First-principles data

* Fe2PdCl6 (space group C2/c): r2SCAN+U+rVV10 mean atoms-in-molecules (AIM) charge on Fe 1.34 e, mean atoms-in-molecules (AIM) charge on Pd 0.73 e, mean atoms-in-molecules (AIM) charge on Cl -0.57 e
* La2Ni3IrSi4 (space group P-4m2): r²SCAN E_f -0.9 eV per atom